## BeFeF4 in Cmcm, #63, (1 1 1)-oriented surface
r2SCAN+rVV10 results
surface formation energy: 0.65 J m-2

## LaBN2 in P2_1, #4, (1 1 0)-oriented surface
r²SCAN results
surface formation energy: 1.05 J m-2

## Cs4Al2O4(O2) in C2/m, #12, (0 0 1)-oriented surface
r²SCAN results
surface formation energy: 0.17 J m-2

## Cs2TlIBr2 in P-3m1, #164, (01-11)-oriented surface
r²SCAN results
surface formation energy: 0.11 J m-2

## Ag10In6P7 in P-4m2, #115, (1 0 0)-oriented surface
r²SCAN results
surface formation energy: 0.76 J m-2

## PbAs2Te4 in C2/m, (10-1) surface
r2SCAN+rVV10 results
surface formation energy: 0.29 J m-2

## NbZn2Ga in Cmcm, #63, (0 1 0)-oriented surface
r²SCAN results
surface formation energy: 1.46 J m-2

## ScMgAl2 in P4/mmm, #123, (1 0 0)-oriented surface
r²SCAN results
surface formation energy: 1.31 J m-2

## CdTeSe in P213, (210) surface
r2SCAN+rVV10 results
surface formation energy: 0.42 J m-2

## CuB3P2S2 in P-4m2, (100) surface
r²SCAN results
surface formation energy: 1.11 J m-2

## NiPtCr2O6 in R3, #146, (10-17)-oriented surface
r2SCAN+U results
remark: may be polar
surface formation energy: 1.77 J m-2

## InAl2Sb3 in Cc, #9, (3 3 -1)-oriented surface
r2SCAN+rVV10 results
surface formation energy: 0.69 J m-2

## MgCdZn2As4 in P2_1, #4, (1 0 -2)-oriented surface
r²SCAN results
surface formation energy: 0.63 J m-2

## LiAl3 in I4/mmm, #139, (1 1 4)-oriented surface
r²SCAN results
surface formation energy: 0.86 J m-2

## bismuth sulfide (Bi2S3) in P6_3mc, #186, (21-30)-oriented surface
r2SCAN+rVV10 results
remark: perhaps lowered by a distortion
surface formation energy: 0.51 J m-2

## Ta3Ge in Pnma, (011) surface
r²SCAN results
surface formation energy: 2.48 J m-2

## irarsite (IrAsS) in P2_13, #198, (1 1 1)-oriented surface
r2SCAN+rVV10 results
remark: may be polar
surface formation energy: 2.26 J m-2

## CaTa3ON5 in Cmcm, #63, (0 0 1)-oriented surface
r²SCAN results
remark: may be polar
surface formation energy: 1.42 J m-2

## L12 MgAl3, (1 0 0)-oriented surface
r²SCAN results
surface formation energy: 0.96 J m-2

## tritin tetroxide (Sn3O4) in P4_2/mbc, #135, (1 1 0)-oriented surface
r²SCAN results
surface formation energy: 0.30 J m-2

## K5InSe4 in P2_1/c, #14, (3 2 0)-oriented surface
r2SCAN+rVV10 results
surface formation energy: 0.31 J m-2

## SrLa4Pb2GeBi in C2/m, #12, (1 1 -3)-oriented surface
r²SCAN results
surface formation energy: 0.85 J m-2

## Pd3Se4 in Fd-3m, #227, (1 1 0)-oriented surface
r2SCAN+rVV10 results
surface formation energy: 0.81 J m-2

## yttrium fluorosulfide (YSF) in P-6m2, #187, (10-12)-oriented surface
r²SCAN results
remark: may be polar
surface formation energy: 0.92 J m-2

## ordered BiBr2.5Cl0.5 in Pm, #6, (2 0 -1)-oriented surface
r2SCAN+rVV10 results
surface formation energy: 0.20 J m-2

## Cu4Si5S8 in I-4m2, #119, (1 1 0)-oriented surface
r²SCAN results
surface formation energy: 0.31 J m-2

## Ti5NbTe2 in P-4m2, #115, (2 2 1)-oriented surface
r2SCAN+rVV10 results
surface formation energy: 1.66 J m-2

## ZnBe4Te5 in I-4m2, (101) surface
r2SCAN+rVV10 results
surface formation energy: 0.63 J m-2

## rhombohedral barium cerate, (01-12)-oriented surface
r²SCAN results
surface formation energy: 0.81 J m-2

## In2Al3BiSb4 in R3m, #160, (01-12)-oriented surface
r2SCAN+rVV10 results
remark: may be polar
surface formation energy: 0.67 J m-2

## MgBe4Se5 in I-4, #82, (3 1 2)-oriented surface
r²SCAN results
surface formation energy: 0.51 J m-2

## AgHg2GaSCl3 in P-1, #2, (1 -1 0)-oriented surface
r²SCAN results
remark: perhaps lowered by a distortion
surface formation energy: 0.21 J m-2